thermal Ir ALD process (precursor: (1,5-cyclooctadiene)(ethylcyclopentadienyl)iridium(I), reactant: HCOOH, substrate: Ir(111)), doses: 10 Pa for 2 s then 100 Pa for 10 s, with 5 s purges, cod: 1,5-cyclooctadiene / a mean-field microkinetic model on rev-vdW-DF2 (worse than guessing on published processes) (remark: this model missed its lab check; the model has no sink for the precursor's carbon, so any that stays limits growth; no growth of Ir, with solid C favoured; that may be false, as this functional puts deposition too far uphill) / net Ir growth per cycle (100 °C): 0.00 atoms/nm² / net Ir growth per cycle (200 °C): 0.00 atoms/nm² / net Ir growth per cycle (300 °C): 0.00 atoms/nm²
thermally activated atomic layer deposition of IrSi on the Si termination of IrSi(011) (unit cell with b < a < c) by alternating exposure to [Ir(Me-amd)(CO)$_{2}$] and then SiH$_{2}$I$_{2}$, doses: 10 Pa for 2 s then 100 Pa for 10 s, with 5 s purges, Me-amd: N,N'-dimethylacetamidinate / a mean-field microkinetic model on rev-vdW-DF2 (worse than guessing on published processes) (remark: this model missed its lab check; growth from the precursor alone may be false; the precursor already loosens a ligand as it lands; the model has no sink for the precursor's carbon, so any that stays limits growth; some by-products' volatility is assumed; by-products leave only because the model's crowding weakens their binding; unlimited, CVD-like growth from an endless supply of gas, off the film's composition, with solid C favoured) / net Ir growth per cycle (300 °C): 120 atoms/nm² / net Si growth per cycle (300 °C): 200 atoms/nm² / net Ir growth per cycle (400 °C): 3200 atoms/nm² / net Si growth per cycle (400 °C): 860 atoms/nm²